TS1 for In–P bond cleavage in In(OH)2(H2O)-PH2 (InP cluster model) by aqueous OH⁻, 4 further explicit waters, etchant at 1 mol/L, hydrolysis; at this point: In-P breaks | ωB97M-V/SMD//B3LYP-D4 | In-P WBO (bond to leaving group): 0.14 | IAO-derived charge of the indium center: 1.53 e | IAO charge q(P) of the leaving atom: -0.67 e